DFT-r2SCAN gives Ba<sub>2</sub>Ru<sub>2</sub>AsPF<sub>2</sub> in Imma a longest distance from As to its first shell of neighbours of 2.445 Å.
DFT-r2SCAN predicts that Cr<sub>3</sub>Co in Pm-3n (-0.8% [001] uniaxial strain) has a net magnetic moment of 0.7 μB/atom.